Formula; Symmetry; Case; Functional; Result; experimental value
trigonal Co2GaAl2; P3m1; Al-site Si (6-fold site), 1 of 12 replaced; PBEsol; "lattice constant a 3.960 Å; lattice constant c 4.839 Å; mean distance from the doped site to its 6 nearest neighbours 2.324 Å; change in volume per atom -0.776 %"; -
rhombohedral Sc3PO7; R3m; O-site F (4-fold site), x_F = 3.57%; PBEsol; "lattice constant a 8.319 Å; lattice constant c 7.233 Å; mean distance from the doped site to its nearest neighbour 1.695 Å; change in volume per atom 1.159 %"; -
trigonal Al2NAs; P3m1; -; PBE; "lattice constant a 3.552 Å; lattice constant c 5.977 Å; density 3.634 g/cm³; mean distance to the nearest neighbour 2.063 Å; mean distance from Al to its nearest neighbour 2.001 Å"; -
YGe2SbTe5; P3m1; -; rev-vdW-DF2; "lattice constant a 4.274 Å; lattice constant c 17.23 Å"; -
tetragonal WMoAgAl5; P4/mmm; -; LDA; "lattice constant a 3.813 Å; lattice constant c 8.219 Å"; -
rhombohedral GaAlAsSb; R3m; As-site O, 1 of 7 replaced; PBE; "lattice constant a 4.155 Å; lattice constant c 20.78 Å; mean distance from the doped site to its 4 nearest neighbours 2.253 Å; change in volume per atom -3.096 %"; -
rhombohedral GaAl4PAs4; R3m; As-site Ge (site 2 of 4), 1 of 16 replaced; PBE; "lattice constant a 4.015 Å; lattice constant c 49.49 Å; mean distance from the doped site to its 4 nearest neighbours 2.475 Å; change in volume per atom 0.189 %"; -
B20 PtAl; -; -; PBEsol; lattice constant a 4.864 Å; a = 4.855 Å (B20)
orthorhombic Ru2Pt; Immm; -; PBE; "lattice constant a 2.725 Å; lattice constant b 3.820 Å; lattice constant c 8.271 Å; density 15.32 g/cm³; mean distance to the nearest neighbour 2.659 Å; shortest distance between two atoms 2.648 Å"; -
orthorhombic Mg2CdZnO4; Cmmm; ε_biaxial = -2%, strain plane (110); PBEsol; "lattice constant a 6.101 Å; lattice constant b 6.327 Å; lattice constant c 4.314 Å"; -
orthorhombic ordered Zr0.5Ti0.5O2; Pmc2_1; -; PBEsol; "lattice constant a 3.855 Å; lattice constant b 9.370 Å; lattice constant c 6.130 Å; density 3.046 g/cm³; mean distance to the nearest neighbour 1.896 Å; mean distance from Zr to its 5 nearest neighbours 2.024 Å"; Zr0.5Ti0.5O2 (orthorhombic, Pbcn): density 5.15 g/cm³ (theoretical density from unit cell)
tetragonal Ba2BiNbO6; I4/m; -; PBEsol; "lattice constant a 5.982 Å; lattice constant c 8.645 Å; density 7.221 g/cm³; mean distance to the nearest neighbour 2.173 Å; mean distance from Ba to its 8 nearest neighbours 2.864 Å"; -
AuCdSn2; P-3m1; -; PBEsol; "lattice constant a 4.489 Å; lattice constant c 5.608 Å"; -
tetragonal La2NiZnSb4; P-4m2; -; PBE; "lattice constant a 4.375 Å; lattice constant c 10.56 Å"; -
monoclinic MnFe2Ni9; P2/m; -; PBE; "lattice constant a 5.024 Å; lattice constant b 3.554 Å; lattice constant c 7.940 Å"; -
ilmenite-type MgGeO3; R-3; Ag substituting for Mg, 1 in 8; PBE; "lattice constant a 5.036 Å; lattice constant c 14.09 Å; mean distance from the doped site to its 6 nearest neighbours 2.267 Å; change in volume per atom 2.200 %"; -
trigonal NbSi2C3; P3m1; C-site B (site 2 of 6), x_B = 5.56%; LDA; "lattice constant a 3.141 Å; lattice constant c 16.10 Å; mean distance from the doped site to its 4 nearest neighbours 2.063 Å; change in volume per atom 0.501 %"; -
hexagonal BAs; P-6m2; -; rev-vdW-DF2; "lattice constant a 3.388 Å; lattice constant c 7.365 Å; density 3.888 g/cm³; mean distance to the nearest neighbour 1.956 Å; mean spacing of the layers 3.683 Å"; BAs (zincblende, F-43m): density 5.22 g/cm³ (300 K)
PtCuSn2; P-6m2; -; PBEsol; "lattice constant a 4.084 Å; lattice constant c 10.57 Å"; -
spinel ZnIn2O4; -; -; PBE; "lattice constant a 9.054 Å; density 6.425 g/cm³; mean distance to the nearest neighbour 2.100 Å; mean distance from Zn to its 4 nearest neighbours 2.057 Å"; -
rhombohedral ordered Mg0.5Zn0.5Te; R3m; -; PBEsol; "lattice constant a 4.399 Å; lattice constant c 21.82 Å; density 4.699 g/cm³; mean distance to the nearest neighbour 2.666 Å; shortest distance between two atoms 2.626 Å"; -
monoclinic Ga2Al3As4Sb; Cm; -; PBE; "lattice constant a 7.147 Å; lattice constant b 4.126 Å; lattice constant c 17.01 Å"; -
monoclinic MgH4ZnO4; P2/m; -; PBE+D3(BJ); "lattice constant a 4.571 Å; lattice constant b 3.183 Å; lattice constant c 5.508 Å; density 3.268 g/cm³; mean distance to the nearest neighbour 1.200 Å; β of the conventional cell 90.07 °"; -
rhombohedral GeBiSbSe4; R3m; -; rev-vdW-DF2; "lattice constant a 4.065 Å; lattice constant c 39.02 Å; density 6.416 g/cm³; mean distance to the nearest neighbour 2.823 Å; mean spacing of the layers 13.01 Å"; -